Calculations on gaseous HfCl2(OMe) (name: dichloro(methoxo)hafnium) with r2SCAN-D4//ωB97X-D3(BJ) (remark: not checked against measurements) yield a vertical ionization energy of 7.46 eV, an adiabatic ionization energy of 7.13 eV, a vertical electron affinity of 0.73 eV, an adiabatic electron affinity of 0.75 eV and an anion vertical detachment energy of 0.85 eV.